Simulation summary

compound & space group & measured & functional & calculated electronic band gap [eV] \\
\hline
RuMo$_2$Se$_4$ & P$\bar{1}$ & RuMo2Se4 (Chevrel phase, R-3): band gap = 1.3 eV & G0W0 with spin-orbit coupling & 0.9 \\